Computed values

When an isolated Sn adatom on Pd(100) is calculated with DFT (PBEsol), the minimum adatom–Pd distance in the ground-state adsorption geometry is 2.60 Å, the vertical distance above the outermost atom of the clean surface, at the minimum-energy site is 1.72 Å, the net atomic charge from Bader analysis at the most stable site is 0.65 e and the adatom local spin magnetic moment, magnitude, by Hirshfeld analysis at the energetically most favorable site is 0.00 μ_B.